DFT results

According to r2SCAN+rVV10, Si(100)-(2×1), with one H on each dimer atom, after adsorbing 1.7 HF per nm² (1.18 nm² cell) (remark: a rebuilt layer, which a real surface needn't reach; from a provisional projection) has a mean ICOHP of the intact back bonds to Si before the modification (surface Si bonded to 1 H of the added atoms) of -5.49 eV and a mean ICOHP of the intact back bonds to Si after the modification (surface Si bonded to 1 H of the added atoms) of -5.53 eV.